We ran HSE06-D3(BJ)//r2SCAN+rVV10 on the reaction O-H* + Ru(EtCp)2 → O-Ru(EtCp)* + EtCpH (Ru(EtCp)2 = bis(ethylcyclopentadienyl)ruthenium) at a full inhibitor layer of benzotriazole (bound by benzotriazole + OH* → C6H4N3* + H2O; 2.1 per nm²) on a-SiO2 with a surface OH coverage of 4.1 per nm² (in-plane cell area 1.45 nm²) (remark: not checked against measurements; an unconfirmed saddle; one patch of a glass that a learned potential made; the slab has a lower form) and found that its apparent barrier (transition state vs. separated reactants) is 1.61 eV and its activation energy from the adsorbed state is 2.71 eV. We ran optB88-vdW//r2SCAN+rVV10 on the reaction N-H* + Ru(EtCp)(dmpd) → N-Ru(EtCp)* + Hdmpd (Ru(EtCp)(dmpd) = (2,4-dimethylpentadienyl)(ethylcyclopentadienyl)ruthenium) at a full inhibitor layer of acetylacetone (enol) (bound by Hacac + NH2* → C5H7O2* + NH3; 3.4 per nm²) on amorphous Si3N4 with 4.3×10¹⁴ cm⁻² NH2 and 4.3×10¹⁴ cm⁻² NH (in-plane cell area 1.16 nm²) (remark: not checked against measurements; from a constrained structure, not a true saddle; its edge-sharing tetrahedra may be unusually reactive; one patch of a glass that a learned potential made; other bonds change too; the slab has a lower form) and found that its apparent barrier (transition state vs. separated reactants) is 4.93 eV, its activation energy from the adsorbed state is 5.87 eV and its shift of the transition-state energy by the inhibitor, inhibited less uninhibited surface, each at its best site is 4.87 eV. We ran HSE06-D3(BJ)//r2SCAN+rVV10 on the reaction aniline → NHPh* + H* (by N-H scission) on amorphous Al2O3 surface with 7.2 F atoms per nm² (in-plane cell area 1.11 nm²) (remark: r2SCAN+rVV10 missed its lab check on barriers; one patch of a glass that a learned potential made; the slab has a lower form) and found that its apparent barrier (transition state vs. separated reactants) is -0.21 eV. We ran HSE06-D3(BJ)//r2SCAN+rVV10 on the reaction O-H* + HfCp(NMe2)3 → O-Hf(C5H5)(NMe2)2* + HNMe2 (HfCp(NMe2)3 = (cyclopentadienyl)tris(dimethylamido)hafnium) at a full inhibitor layer of bis(dimethylamino)dimethylsilane (bound by SiMe2(NMe2)2 + H* → SiC4H12N* + C2H7N; 1.7 per nm²) on a-HfO2 with a surface OH coverage of 6.7 per nm² (in-plane cell area 1.19 nm²) (remark: not checked against measurements; one patch of a glass that a learned potential made) and found that its apparent barrier (transition state vs. separated reactants) is 1.09 eV, its activation energy from the adsorbed state is 1.99 eV and its shift of the transition-state energy by the inhibitor, inhibited less uninhibited surface, each at its best site is 2.84 eV. We ran rev-vdW-DF2//r2SCAN+rVV10 on the reaction O-H* + MoO2Cl2 → O-MoO2Cl* + HCl at a full inhibitor layer of trimethoxy(propyl)silane (bound by Si(nPr)(OMe)3 + H* → SiC5H13O2* + CH4O; 1.8 per nm²) on TiN(111) ending in a complete oxygen layer at the would-be nitrogen sites, with every third O atom bonded to H (in-plane cell area 1.62 nm²) (remark: not checked against measurements; from a constrained structure, not a true saddle; other bonds change too; the products lie above the transition state) and found that its apparent barrier (transition state vs. separated reactants) is -0.01 eV and its shift of the transition-state energy by the inhibitor, inhibited less uninhibited surface, each at its best site is 0.18 eV. When the reaction RuO4 → RuO3* + O* at a full inhibitor layer of ethanethiol (bound by EtSH → C2H5S* + ½ H2; 6.3 per nm²) on bare Ru(0001) (1.57 nm² cell) is calculated with optB88-vdW//r2SCAN+rVV10 (remark: not checked against measurements; the inhibitors move aside, over an unknown barrier; the top may be a constrained point on the way into the layer), the apparent barrier (transition state vs. separated reactants) is -0.35 eV and the shift of the transition-state energy by the inhibitor, inhibited less uninhibited surface, each at its best site is 4.21 eV. When the reaction HfCp2Cl2 → Hf(C5H5)2Cl* + Cl* (HfCp2Cl2 = dichlorobis(cyclopentadienyl)hafnium) at a full inhibitor layer of aniline (bound by aniline → C6H6N* + ½ H2; 2.0 per nm²), less one molecule per cell, on bare W(110) (1.48 nm² cell) is calculated with rev-vdW-DF2//r2SCAN+rVV10 (remark: not checked against measurements), the apparent barrier (transition state vs. separated reactants) is -1.15 eV, the activation energy from the adsorbed state is 0.24 eV and the energy change of reaction from isolated reactants to adsorbed products is -1.66 eV.